Simulation summary

According to DFT-PBEsol, ZrMoSi₄ in P2, monoclinic (+0.8% equibiaxial strain in (010)) has a density of states within about 0.4 eV of the Fermi level of 0.291 states/eV per atom, an energy relative to the unstrained cell of 2.106 meV/atom and a mean in-plane stress, positive in tension of 2.958 GPa.
According to DFT-PBEsol, SrSnN₂ in P4/nmm, tetragonal (under an applied pressure of 20 GPa) has a lattice constant a of 3.804 Å, a lattice constant c of 7.915 Å, a density of 6.795 g/cm³, a mean distance to the nearest neighbour of 2.079 Å and a mean distance from the Sn site to its 5 nearest neighbours of 2.069 Å.
According to DFT (r2SCAN), MnPt2Co in P3m1 (remark: not the ground state) has a net magnetic moment of 1.55 μB per atom.
According to DFT-PBEsol, a sheet of VSeTe has a net magnetic moment of 0.28 μB per atom.